| crystal | space group | system | theory | remark | ²⁹Si isotropic hyperfine coupling constant [MHz] | A_dip(²⁹Si) (A∥ = A_iso + 2A_dip) [MHz] |
|---|---|---|---|---|---|---|
| BN | #216 | N monovacancy paired with a Si-on-B substitution (VN–SiB), charge 0, spin 1, about C3v symmetry, nucleus: Si with 3 N at 1.85 Å and 3 B at 2.18 Å, part of the defect and with the most spin | PBEsol on HSE06 geometries | the isotropic part lacks core polarization | 17.8 | 12.0 |
| 3C-SiC | #216 | Mn-on-Si substitution (MnSi), 3C polytype, charge 0, spin 3/2, about Cs symmetry, nucleus: Si with 4 C at 1.87 to 1.89 Å, 3.12 Å from the atom with the most spin, mean of 2 alike | PBEsol on HSE06 geometries | the isotropic part lacks core polarization | -11.8 | -0.88 |
| hafnon (HfSiO₄) | - | Mn-on-Hf substitution (MnHf), charge 0, spin 3/2, about C2v symmetry, nucleus: Si with 4 O at 1.60 to 1.64 Å, 2.66 Å from the atom with the most spin | PBEsol on HSE06 geometries | the isotropic part lacks core polarization | -4.21 | -0.97 |
| diamond cubic Si | Fd-3m | Au on Si's site next to S on Si's site, charge +1, spin 1, about C3v symmetry, nucleus: Si with 4 Si at 2.34 to 2.36 Å, 3.85 Å from the atom with the most spin, mean of 6 alike | DD-PBE0 on HSE06 geometries | the ground state is unsure; the isotropic part lacks core polarization | -7.69 | -2.14 |
| beta-Si₃N₄ | #176 | Rh interstitial (Rhᵢ), charge 0, spin 1/2, about C1 symmetry, nucleus: Si with 4 N at 1.73 to 1.75 Å, 3.18 Å from the atom with the most spin | r2SCAN on HSE06 geometries | the isotropic part lacks core polarization | 2.46 | -0.41 |
| HfO₂ | #29 | Si-on-Hf substitution paired with a C-on-O substitution (SiHf–CO), charge +1, spin 1/2, on the O site with 4 Hf at a mean 2.18 Å, about C1 symmetry, nucleus: Si with 3 O at 1.66 to 1.68 Å and 1 C at 1.85 Å, part of the defect, 1.85 Å from the atom with the most spin | DD-PBE0 on HSE06 geometries | the electron may be partly the host's own; the isotropic part lacks core polarization | 35.0 | -2.86 |
| zinc-blende GaP | F-43m | Si on Ga's site next to a vacancy of P, charge +1, spin 1/2, about Cs symmetry, nucleus: Si with 3 P at 2.29 Å, part of the defect and with the most spin | PBEsol on HSE06 geometries | this charge is never the stable one; the isotropic part lacks core polarization | -550 | -31.2 |
| sinoite (Si₂N₂O) | - | Ni-on-Si substitution (NiSi), charge +1, spin 5/2, about C1 symmetry, nucleus: Si with 1 O at 1.61 Å and 3 N at 1.70 to 1.75 Å, 3.06 Å from the atom with the most spin | PBEsol on HSE06 geometries | the isotropic part lacks core polarization | 1.98 | -0.41 |
| zinc-blende InP | - | Si-on-P substitution (SiP), charge 0, spin 1/2, about Cs symmetry, nucleus: Si with 4 In at 2.55 to 2.65 Å, part of the defect and with the most spin | PBEsol on HSE06 geometries | sensitive to the k-mesh; the isotropic part lacks core polarization | -12.1 | -18.2 |
| α-quartz GeO₂ | - | Si-on-Ge substitution paired with a Hf-on-Ge substitution (SiGe–HfGe), charge +1, spin 1/2, about C1 symmetry, nucleus: Si with 4 O at 1.59 to 1.69 Å, part of the defect, 1.69 Å from the atom with the most spin | DD-PBE0 on HSE06 geometries | HSE06, which gave the structure, may spread the hole too far; the isotropic part lacks core polarization | 31.3 | 0.99 |
| alpha-quartz SiO2 | P3221 | B on Si's site next to Zr on Si's site, charge 0, spin 1/2, about C1 symmetry, nucleus: Si with 4 O at 1.61 to 1.63 Å, 3.9 Å from the atom with the most spin | PBEsol on HSE06 geometries | the isotropic part lacks core polarization | 1.40 | -0.17 |
| zinc-blende Si₀.₅Ge₀.₅ | #216 | H interstitial paired with a Ga-on-Si substitution (Hᵢ–Ga_Si), an ordered alloy, charge -1, spin 1/2, about Cs symmetry, nucleus: Si with 4 Ge at 2.38 to 2.40 Å, 8.23 Å from the atom with the most spin | r2SCAN on HSE06 geometries | this charge is never the stable one; probably depends on the cell's size; the isotropic part lacks core polarization | -19.2 | -0.93 |